Computed values

Formula; Symmetry; Case; Functional; Result
Cu3SbTe4; No. 42; -; GAM; density of states N(E) averaged over approximately EF ± 0.4 eV 0.393 states/eV per atom
LiMoOsAl; F-43m; (110) surface, 4.3 Å film; PBEsol; γ_surf 2.34 J m⁻²
CuVO3(010) surface; No. 8; 6.3 Å slab; PBEsol; ionization potential 4.99 eV
Sr2In2Al(100) surface; No. 12; 10.4 Å slab; HSE06; density of states N(E) averaged over approximately EF ± 0.2 eV 0.694 states/eV per atom